At the rSCAN level, CoLaGe<sub>3</sub> (space group I4mm) (+2% isotropic strain within the (001) plane) shows an electronic density of states near the Fermi level (within about 0.2 eV) of 0.394 states/eV per atom. According to MVS, C40 VSi<sub>2</sub> (uniaxial ε_[0001] = +2%, ε<sub>⊥</sub> = 0) has an electronic density of states near the Fermi level (within about 0.2 eV) of 0.531 states/eV per atom.